First-principles data

(010) W2O2Se5 surface (#15); r²SCAN+rVV10; surface energy 0.20 J/m2
(100) Ba3TiTe5 surface (#44); r²SCAN+rVV10; surface energy 0.56 J/m2
(211) Ac2Ru surface (#140); DFT (PBE) (remark: perhaps lowered by a distortion); surface energy 0.34 J/m2
(010) NaOH surface (#36); r²SCAN+rVV10; surface energy 0.23 J/m2
(100) A15 Mo3Ge surface, same facet, different termination; r2SCAN meta-GGA; surface energy 2.58 J/m2
(001) Sc3CO2 surface (#139); r2SCAN meta-GGA; surface energy 0.95 J/m2
(001) CsLaRh4Ge4 surface (#129); r2SCAN meta-GGA; surface energy 0.32 J/m2
(110) LiPd2Bi surface (#225); r2SCAN meta-GGA; surface energy 0.65 J/m2
LaZr2W3Os3 (P-3m1), (0001) surface, another cut; r2SCAN meta-GGA; surface energy 1.66 J/m2
(011) LaPd2Si surface (#62); r2SCAN meta-GGA; surface energy 1.02 J/m2
(112) Pt5AgP surface (#123); r2SCAN meta-GGA; surface energy 1.40 J/m2
Th2Pd (I4/mcm), (211) surface; DFT (PBE); surface energy 1.16 J/m2
(111) Y2RhPt surface (#225); r2SCAN meta-GGA; surface energy 1.37 J/m2
(110) BiRhF8 surface (#2); r²SCAN+rVV10; surface energy 0.35 J/m2
(001) CsPt2Ge2 surface (#139); DFT (PBE); surface energy 0.23 J/m2
(114) Pt3Sn surface (#139); r2SCAN meta-GGA; surface energy 1.21 J/m2
CsTaNbSe4 (Pmm2), (010) surface; r2SCAN meta-GGA; surface energy 0.28 J/m2
(111) AcPt surface (#63); DFT (PBE); surface energy 0.72 J/m2
(001) CsW2As2 surface (#139), same facet, different termination; r2SCAN meta-GGA; surface energy 0.86 J/m2
(110) CuHg3Te4 surface (#121); DFT (PBE); surface energy 0.19 J/m2
Hf2Se (P63/mmc), (0001) surface, another cut; r²SCAN+rVV10; surface energy 2.11 J/m2
Ba2PdAg (Fm-3m), (331) surface; r2SCAN meta-GGA; surface energy 0.49 J/m2
Na3TaBr2F6 (P-3), (11-20) surface; r²SCAN+rVV10; surface energy 0.24 J/m2
(112) MoCoP surface (#62); r2SCAN meta-GGA; surface energy 2.07 J/m2